First-principles data

Ca₂LaTaO₆ [#12] | r2SCAN meta-GGA | shortest Ca–X distance (X in the first shell) 2.336 Å | maximum first-shell bond length around calcium 2.403 Å